r2SCAN meta-GGA predicts that a Ga atom (bonded to 4 O; to 5 O without the defect; 3.81 Å from the defect) at interstitial H (charge -1; as a hydroxyl; nearest metals In at 2.5 Å, In at 2.6 Å, In at 2.7 Å, In at 2.7 Å and In at 3.0 Å) in amorphous In-Ga-Zn-O (In:Ga:Zn = 10:1:1) (remark: not checked against measurements; a learned potential made the glass; it may ionize in a larger cell; metals trap two of the electrons, and in HSE06 such forms are almost never as stable as charge +1; includes a lasting rearrangement of the glass; without the cell's charged background, about 0.2 eV higher per unit of positive charge; with the core hole its sign may differ) has an initial-state chemical shift of the Ga 1s binding energy from its mean in the defect-free film of -0.04 eV and a ΔE_B(Ga 1s, initial state) with respect to the same site in the defect-free cell of 0.33 eV.

harmonic transition-state theory on r2SCAN+rVV10//rev-vdW-DF2 predicts that the reaction Mo(CH2CHCH2)Cp(CO)2* → Mo(CH2CCH2)Cp(CO)2* + H* on Mo(321) precovered with 10.8 NH per nm² (surface cell area 1.67 nm²) (remark: the same calculation in rev-vdW-DF2 missed its lab check on clean surfaces' barriers; an adsorbed state may be short-lived; it may split as it lands; may be too fast, as any rise to the separated fragments isn't counted) has a log10 of the forward rate coefficient in s⁻¹ at 200 °C of 1.6, a log10 of the forward rate coefficient in s⁻¹ at 300 °C of 3.5 and a log10 of the forward rate coefficient in s⁻¹ at 400 °C of 4.8.

r2SCAN meta-GGA gives a Ga atom (bonded to 5 O; 3.18 Å from the defect) at an O vacancy with one H 3.9 Å away (charge -1; as H on metal; the missing O was bonded to 1 Ga and 3 Zn; the metals nearest to the vacant site are Ga at 1.6 Å, Zn at 1.6 Å, Ga at 2.0 Å, Ga at 3.2 Å and Ga at 3.3 Å) in amorphous In-Ga-Zn oxide (In:Ga:Zn = 1:3:2) (remark: not checked against measurements; a learned potential made the glass; it may ionize in a larger cell; metals trap two of the electrons, and in HSE06 such forms are almost never as stable as charge +1; without the cell's charged background, about 0.2 eV higher per unit of positive charge; with the core hole its sign may differ) an initial-state chemical shift of the Ga 1s binding energy from its mean in the defect-free film of -0.17 eV and a ΔE_B(Ga 1s, initial state) with respect to the same site in the defect-free cell of -0.14 eV.

optB86b-vdW on r2SCAN geometries predicts that vacancy-mediated antimony diffusion in Al (Fm-3m) (substituting for Al, as a complex with a vacant Al site) (remark: the same calculation in r2SCAN missed its lab check on differences between solutes) has an intrinsic diffusion activation energy (equilibrium vacancies) of 0.77 eV and an E_a for diffusion at constant c_v of 0.25 eV.

a mean-field microkinetic model on r2SCAN+rVV10//rev-vdW-DF2 (worse than guessing on published processes) predicts that the thermal Ir ALD process (precursor: Ir(C2H4)2(C5H5), reactants: O2 then H2, substrate: Ir(211)) (doses: 10 Pa for 2 s then 100 Pa for 10 s then 100 Pa for 10 s, with 5 s purges) (remark: this model missed its lab check; every site acts as a step edge in the model; the precursor already loosens a ligand as it lands; the model has no sink for the precursor's carbon, so any that stays limits growth; no growth of Ir, with solid C favoured; that may be false, as this functional puts deposition too far uphill; not yet steady; a gap in growth may be false, as a full layer can jam in the model) has a net Ir growth per cycle at 100 °C of 0.035 atoms/nm².

DD-r2SCAN predicts that C on Al's site next to Zr on Al's site in alpha-Al2O3 (R-3c) (in its lowest form at each charge) (remark: not checked against measurements) has a V_rel (q = +2, E_F = VBM) of 13.4 Å³, a relaxation volume for q = +2, E_F at the CBM of 29.5 Å³, a formation energy shift per percent of tensile biaxial (001) strain, q = +2, at E_F = E_V of -122 meV/% and a first derivative of the defect formation energy with respect to tensile strain, [100] uniaxial stress, q = +2, Fermi level pinned at the top of the valence band of -43 meV/%.

r2SCAN+rVV10//rev-vdW-DF2 gives a SiH4 adsorbate on Si-terminated TaSi2(10-12) bearing 7.9 Br atoms nm⁻² (surface cell area 1.53 nm²) (remark: the layer has a lower arrangement that the search missed; may include a further rebuilding of the surface; a rough estimate, and no saddle; the path's top lies elsewhere) an E_barrier for adlayer penetration, from the gas phase of 1.28 eV.

r2SCAN meta-GGA predicts that Va_Ga-F_i in hexagonal GaN (net magnetization 0 μB (q = -2), 1 μB (q = -3)) (remark: a lower electronic state was found; one charge is never the lowest (negative U); such energies were too low in their lab check) has a vertical excitation energy from the defect level to the CBM, initial charge state -3 of 1.72 eV and a vertical emission energy for radiative hole capture at charge state -3 of 0.64 eV.